Computed values

According to DFT (r2SCAN), 3C-SiC (F-43m) containing 3.0×10²¹ cm⁻³ of substitutional Te_Si (6.25% of the Si sublattice) (periodically doped with neutral impurities, r2SCAN cell parameters from before doping, excluding SOC) (remark: not checked against measurements) has a Fermi energy measured from the bottom of the conduction band in the dopant-free host with as many added electrons and a uniform neutralizing background of 1.413 eV.